DFT results

1. Mg2ZnO3 (I4/mmm), +0.8% uniaxial strain along [100]: DFT-LDA lowest zone-center optical phonon frequency (negative if imaginary) 167.7 1/cm
2. silver copper nitride (AgCuN) (P-6m2, #187): DFT-LDA lowest zone-center optical phonon frequency (negative if imaginary) 101.9 1/cm
3. tantalum tungsten molybdenum carbide (TaW2Mo3C6) (P3m1, #156): MACE-MPA-0 (machine-learned potential) lowest zone-center optical phonon frequency (negative if imaginary) 54.59 1/cm
4. Bi2Se2Te, 2D form, -1.6% biaxial strain in its plane: CHGNet 0.3.0 (machine-learned potential) lowest zone-center optical phonon frequency (negative if imaginary) 11.13 1/cm